DFT results

compound, case, method, net spin moment (charge -2) [μB]
α-quartz silicon dioxide, Al–C complex (Al(Si)–C(O)), hybrid DFT (HSE06), 1